Compound  Space group  Case  Functional  Binding energy of the lowest direct exciton [eV]  Energy of the lowest bright exciton [eV]  Refractive index at 589 nm with excitons
rhombohedral barium fluorotitanate  No. 166  under uniaxial strain of -1.2% in the [11-20] direction  G0W0+BSE  2.997  6.284  1.613
trigonal sodium hexafluorostannate(IV)  No. 162  in the Na2TiF6 lattice  HSE06+BSE  2.738  5.617  1.475